Computed values

BP (F-43m) with Ge on 1.56% of the B sites (6.7×10²⁰ cm⁻³), periodic array of neutral dopants, at the undoped r2SCAN lattice, no spin-orbit coupling | r2SCAN meta-GGA (remark: not checked against measurements) | doping-induced valence band edge shift (aligned at the host cores) -0.018 eV | spectral weight P_Km(k) of the valence band edge state 99 % | VBM weight on Ge 0.9 % | CBM shift upon doping, with host-core alignment -0.070 eV | spectral weight retained by the conduction band edge 98 % | Ge character of the CBM 2.7 %
Ge-site-doped SiGe (F-43m) with 7.3×10²⁰ V atoms per cm³ (3.12% of that sublattice), ordered alloy phase, periodic dopants in the neutral charge state, undoped r2SCAN lattice vectors, spin-orbit effects omitted | HSE06 on r2SCAN geometries (remark: not checked against measurements) | doping-induced valence band edge shift (aligned at the host cores) -0.035 eV | spectral weight P_Km(k) of the valence band edge state 88 % | VBM weight on V 9.4 % | CBM shift upon doping, with host-core alignment 0.050 eV | spectral weight retained by the conduction band edge 83 % | V character of the CBM 10 %
2H-WS2 (P63/mmc) with Cl on 1% of the S sites (3.7×10²⁰ cm⁻³), bulk layered crystal, periodic array of neutral dopants, at the undoped r2SCAN+rVV10 lattice, site symmetry m, no spin-orbit coupling | r2SCAN on r2SCAN+rVV10 geometries (remark: not checked against measurements; another form is close in energy, and other methods may prefer it) | doping-induced valence band edge shift (aligned at the host cores) -0.008 eV | spectral weight P_Km(k) of the valence band edge state 99 % | VBM weight on Cl 0.1 % | minority-spin VBM minus majority-spin VBM 0.009 eV | CBM shift upon doping, with host-core alignment -0.031 eV | spectral weight retained by the conduction band edge 80 %
bulk InP (F-43m) in which 1.56% of the indium sites are occupied by scandium (impurity density 3.1×10²⁰ cm⁻³), periodically arranged neutral impurities, cell dimensions from r2SCAN+rVV10 for the undoped crystal, no spin-orbit interaction | TASK on r2SCAN geometries (remark: not checked against measurements) | doping-induced valence band edge shift (aligned at the host cores) -0.031 eV | spectral weight P_Km(k) of the valence band edge state 97 % | VBM weight on Sc 0.9 % | CBM shift upon doping, with host-core alignment 0.030 eV | spectral weight retained by the conduction band edge 98 % | Sc character of the CBM 0.1 %
P-substituted In2O3 (Ia-3, 3.12% of In atoms replaced, dopant density 9.5×10²⁰ cm⁻³), neutral dopant in a periodic supercell, site coordinated by 6 O, undoped r2SCAN lattice parameters, site symmetry 2, without SOC | LAK on r2SCAN geometries (remark: not checked against measurements) | doping-induced valence band edge shift (aligned at the host cores) -0.079 eV | spectral weight P_Km(k) of the valence band edge state 74 % | VBM weight on P 0.0 % | CBM shift upon doping, with host-core alignment -0.151 eV | spectral weight retained by the conduction band edge 91 % | P character of the CBM 0.7 %
cubic ZnS (F-43m) with In on 6.25% of the Zn sites (1.6×10²¹ cm⁻³), periodic array of neutral dopants, at the undoped r2SCAN lattice, no spin-orbit coupling | r2SCAN meta-GGA (remark: not checked against measurements; its carriers are neither clearly free nor bound) | doping-induced valence band edge shift (aligned at the host cores) 0.009 eV | spectral weight P_Km(k) of the valence band edge state 96 % | VBM weight on In 0.7 % | minority-spin VBM minus majority-spin VBM 0.030 eV
2H-stacked MoTe2 (P63/mmc) in which technetium substitutes for 4.17% of the molybdenum atoms (impurity density 5.4×10²⁰ cm⁻³), layered bulk, q = 0 dopants in a periodic supercell, cell fixed at the host r2SCAN+rVV10 lattice, dopant site mm2, spin-orbit coupling not included | r2SCAN on r2SCAN+rVV10 geometries (remark: not checked against measurements; another form is close in energy, and other methods may prefer it) | doping-induced valence band edge shift (aligned at the host cores) -0.025 eV | spectral weight P_Km(k) of the valence band edge state 94 % | VBM weight on Tc 5.0 % | minority-spin VBM minus majority-spin VBM 0.045 eV | CBM shift upon doping, with host-core alignment -0.028 eV | spectral weight retained by the conduction band edge 83 %
diamond (Fd-3m) with As on 3.12% of the C sites (5.5×10²¹ cm⁻³), periodic array of neutral dopants, at the undoped r2SCAN lattice, no spin-orbit coupling | r2SCAN meta-GGA (remark: not checked against measurements) | doping-induced valence band edge shift (aligned at the host cores) -0.005 eV | spectral weight P_Km(k) of the valence band edge state 95 % | VBM weight on As 4.8 % | CBM shift upon doping, with host-core alignment -0.358 eV | spectral weight retained by the conduction band edge 96 % | As character of the CBM 14 %
2H-stacked MoS2 (P63/mmc) in which iron substitutes for 4.17% of the molybdenum atoms (impurity density 7.7×10²⁰ cm⁻³), layered bulk, q = 0 dopants in a periodic supercell, cell fixed at the host r2SCAN+rVV10 lattice, dopant site mm2, spin-orbit coupling not included | r2SCAN on r2SCAN+rVV10 geometries (remark: not checked against measurements; another form is close in energy, and other methods may prefer it) | doping-induced valence band edge shift (aligned at the host cores) -0.001 eV | spectral weight P_Km(k) of the valence band edge state 70 % | VBM weight on Fe 8.3 % | minority-spin VBM minus majority-spin VBM -0.081 eV | CBM shift upon doping, with host-core alignment 0.004 eV | spectral weight retained by the conduction band edge 80 %
titanium-doped Ga2O3 in the α (R-3c) phase (Ti on 6.25% of Ga sites, 2.6×10²¹ Ti atoms per cm³), periodic neutral dopants, r2SCAN lattice of the undoped material, dopant site symmetry 1, SOC not included | LAK on r2SCAN geometries (remark: not checked against measurements; another form is close in energy, and other methods may prefer it) | doping-induced valence band edge shift (aligned at the host cores) -0.042 eV | spectral weight P_Km(k) of the valence band edge state 95 % | VBM weight on Ti 0.4 % | minority-spin VBM minus majority-spin VBM 0.006 eV | CBM shift upon doping, with host-core alignment 0.215 eV | spectral weight retained by the conduction band edge 94 %
InGaZnO4 (space group R3m) with 4% Ta substitution on the Ga sublattice (4.9×10²⁰ cm⁻³), crystal with separate Ga and Zn layers, neutral dopants in a periodic supercell, undoped r2SCAN lattice parameters, without SOC | LAK on r2SCAN geometries (remark: not checked against measurements) | doping-induced valence band edge shift (aligned at the host cores) -0.010 eV | spectral weight P_Km(k) of the valence band edge state 91 % | VBM weight on Ta 0.0 % | CBM shift upon doping, with host-core alignment -0.010 eV | spectral weight retained by the conduction band edge 99 % | Ta character of the CBM 0.5 %
GaAlAs2 (P-4m2) with Se on 6.25% of the As sites (1.4×10²¹ cm⁻³), ordered alloy, periodic array of neutral dopants, at the undoped r2SCAN lattice, no spin-orbit coupling | r2SCAN meta-GGA (remark: not checked against measurements) | doping-induced valence band edge shift (aligned at the host cores) -0.127 eV | spectral weight P_Km(k) of the valence band edge state 97 % | VBM weight on Se 2.9 % | CBM shift upon doping, with host-core alignment -0.113 eV | spectral weight retained by the conduction band edge 98 % | Se character of the CBM 2.8 %